Calculated properties

tetragonal ZrO2, Bi_{Zr} center / DD-RSH-CAM / Bi–O nearest-neighbour bond length for charge +1 2.03 Å / displacement of Bi from the lattice site in charge state +1 0.00 Å / Bi–O nearest-neighbour bond length for charge -1 2.29 Å / displacement of Bi from the lattice site in charge state -1 0.00 Å